## reaction Ni(tmeda)Cl2* + Si* → Ni(tmeda)Cl* + SiCl* on Si-terminated NiSi2(111), tmeda: tetramethylethylenediamine
rev-vdW-DF2 results
remark: further bonds break past the saddle
length of the breaking Ni-Cl bond in the transition state: 2.39 Å
length of the forming Cl-Si bond in the transition state: 2.28 Å
imaginary frequency of the transition state (magnitude, rigid slab): 41 cm-1
Q_ads^TS (Bader, net): -0.10 e
ΔZPE‡ (forward): -0.02 eV

## the reaction Ni(tmeda)Cl2* + AlI2* → Ni(tmeda)Cl* + AlClI2* on Al/Ni-terminated NiAl(110), tmeda: tetramethylethylenediamine
rev-vdW-DF2 results
remark: further bonds break past the saddle
length of the breaking Ni-Cl bond in the transition state: 2.42 Å
length of the forming Cl-Al bond in the transition state: 3.05 Å
imaginary frequency of the transition state (magnitude, rigid slab): 51 cm-1
Q_ads^TS (Bader, net): -0.30 e
ΔZPE‡ (forward): -0.01 eV